First-principles data

Formula, Symmetry, System, Functional, Theoretical smallest direct gap [eV], experiment
TiSnO3, -, "two-dimensional structure, with the lattice vectors of SnHfO3", WC, 1.830, -
Al4Sb3Bi, P-4m2, with the lattice vectors of Ga4Sb3Bi, WC, 0.688, -
cubic perovskite YAlO3, Pm-3m, -, PBE0@PBE, 6.090, -
GaInO3, Cm, +1% [010] uniaxial strain, DFT-PBE, 1.288, "unstrained GaInO3 (β-Ga2O3 type, C2/m): band gap 3.3 eV (approximate)"
Hf4S5TeSe2, Cm, -, DFT-r2SCAN, 0.316, -
GaScO3, P6_3/mmc, "+2.4% biaxial strain in (11-20), no Poisson relaxation", DFT (LDA), 2.683, -
NbAlO4, P2_1/c, -, PW91, 2.158, -
RbCs2Br3, I4/mmm, -, DFT-PBEsol, 4.376, -